DFT results

[LDA] AlN in the flat-layer P6_3/mmc-type hexagonal structure (planarity imposed), 8.33% of cation sites occupied by Lu, clamped to the wurtzite phase's (0001) plane at -3% biaxial strain, one quasi-random Al44Lu4N48 cell (remark: not checked against measurements): energy relative to the wurtzite film = 638.6 meV per formula unit
[B2GP-PLYP-D3(BJ)//ωB97X-D3(BJ)] gas-phase dissociative ionization e⁻ + Ta(NtBu)(NH2) → Ta(NtBu)⁺ + NH2 + 2 e⁻ (remark: not checked against measurements; spin-contaminated; a ground state's spin is unsure): thermochemical threshold energy at 0 K = 10.79 eV
[B2GP-PLYP-D3(BJ)//ωB97X-D3(BJ)] gas-phase dissociative electron attachment e⁻ + Hf(NMe2)(OMe) → Hf(NMe2) + OCH3⁻ (remark: not checked against measurements): thermochemical threshold energy at 0 K = 3.76 eV
[rev-vdW-DF2//r²SCAN+rVV10] clean Ru(0001) surface, reaction hexyne → C6H9* + H* (by C-H scission; hexyne = 3-hexyne), 1.01 nm² cell (remark: not checked against measurements): reaction energy (from the separated reactants to the adsorbed products, with the surface annealed) = -3.44 eV
[LDA] magnesium-doped ZrO2, antipolar orthorhombic phase (Pbca), 9.38% of cation sites doped, 4.69% of oxygen sites vacant as compensation, stress-free, one quasi-random Zr29Mg3O61 cell (remark: not checked against measurements; a more distorted form of the stress-free polar phase is lower): energy relative to the polar Pca21 phase = -18.7 meV per formula unit
[r2SCAN] As diffusion in bulk fcc Cu (remark: this method missed its lab check): migration barrier of the pair of substitutional As and a vacancy on Cu sites = 0.80 eV
[r2SCAN] amorphous In-Ga-Zn oxide (In:Ga:Zn = 5:1:3), In atom (neighbours O at 2.11, 2.11, 2.18, 2.22, 2.24 and 2.28 Å; nearest metal Zn at 3.13 Å; 4.56 Å from the defect) at interstitial H (charge 0; as H on metal; nearest metals Zn at 1.8 Å, In at 2.0 Å, In at 2.7 Å, Zn at 2.9 Å and Zn at 3.6 Å) (remark: a learned potential made the glass; the structure isn't a minimum in HSE06; this method's Ga and In couplings were 30 to 70% too small in two measured radicals; the isotropic part lacks core polarization; this form is never the stable one in HSE06): isotropic ¹¹⁵In hyperfine coupling = -28.6 MHz, principal ¹¹⁵In hyperfine value (smallest in size) = -20.8 MHz, principal ¹¹⁵In hyperfine value (middle in size) = -32.0 MHz, principal ¹¹⁵In hyperfine value (largest in size) = -33.1 MHz
[HSE06] zinc-blende SiGe, silicon divacancy, an ordered alloy, net spin 1 μB at charge +1 and 0 μB at charge 0 (remark: the same atoms are lower as another defect; it has rearranged away from the named sites; the spin is unsure; may be a broken-symmetry spin state): transition level above valence band (+1/0) = 0.07 eV, transition level below conduction band (+1/0) = 1.02 eV
[HSE06 on r²SCAN geometries] a-InGaZnO4 cooled at a rate of 270 × 10¹² K/s, O atom (bonded to 1 In and 2 Ga; 2.77 Å from the defect) at an O vacancy holding one H (charge -1; as H on metal; the missing O was bonded to 1 In, 1 Ga and 2 Zn; nearest metals Zn at 1.8 Å, In at 2.0 Å, Ga at 2.2 Å, Zn at 2.3 Å and In at 3.4 Å) (remark: such values missed their lab check; a learned potential made the glass; it may ionize in a larger cell; metals trap two of the electrons, and in HSE06 such forms are almost never as stable as charge +1; includes a lasting rearrangement of the glass): quadrupole coupling C_Q of ¹⁷O = 5.86 MHz
[PBEsol] Ce-substituted perovskite SrTiO3 (1 Ce on Ti sites per 4 formula units), stress-free, space group P1, pseudocubic axes a ≤ b ≤ c (remark: the same calculation in PBEsol on the r2SCAN+rVV10 structure missed its lab check): optical permittivity along a = 5.59, optical permittivity along b = 5.57, optical permittivity along c = 5.28
[r2SCAN] Si-I, H interstitial neighboring substitutional Zn, charge -1, Cs symmetry, local vibrational mode: the highest of 2, mainly a stretch of Si-H (remark: rough, as the stretch pulls hard on its neighbours): harmonic wavenumber = 2217 cm-1, harmonic wavenumber (64-site cell, one k-point) = 2151 cm-1, harmonic wavenumber (D in place of the defect's H) = 1586 cm-1, harmonic wavenumber (³⁰Si in place of ²⁸Si at a Si 1.50 Å from the defect's H) = 2216 cm-1
[r²SCAN+rVV10] single Cu atom on freestanding GaSe monolayer with one Se vacancy in the top Se layer, where it lands from above (remark: this method missed its lab check): height above the sheet's mid-plane = 2.19 Å
[HSE06+rVV10 on r²SCAN+rVV10 geometries] single Ti atom on unsupported pristine trigonal-prismatic (1H) monolayer MoS2 at 6% equibiaxial tensile strain (remark: the same calculation in r2SCAN+rVV10 missed its lab check; may not be converged; the highest hop lies on one face, not in the crossing): energy relative to the free atom (at the transition state for passing through) = -3.17 eV
[HSE06-D3(BJ)//r²SCAN+rVV10] amorphous SiO2 with 4.1 OH per nm², (cyclopentadienyl)tris(dimethylamido)hafnium adsorbed on a full inhibitor layer of acetic acid (bound by AcOH + OH* → C2H3O2* + H2O; 3.4 per nm²), less one molecule per cell,, 1.45 nm² cell (remark: not checked against measurements; one patch of a glass that a learned potential made; the slab has a lower form): molecular adsorption energy (negative if bound) = -0.97 eV
[HSE06] an O vacancy with added H near the interface of HfO2 on Si(001), 0.3 Å into the amorphous HfO2 from interface 1, the upper (001) face of Si against HfO2 (remark: one site in one model; a lower structure may be missing; the passivant doesn't stay bonded at the defect; the defect moves or rebonds away from this site; not checked against measurements): binding energy (positive if bound) relative to a free H atom (charge +2 before and after) = 3.93 eV
[rev-vdW-DF2//r²SCAN+rVV10] β-ZrF4(100) surface, reaction Zr(C2H5)2* + F* + Zn(C2H5)2(g) → Zr(C2H5)3* + ZnF(C2H5)(g) at a top Zr atom (originally bonded to 6 F), 1.54 nm² cell (remark: not checked against measurements): reaction energy of the ligand's uptake = 2.05 eV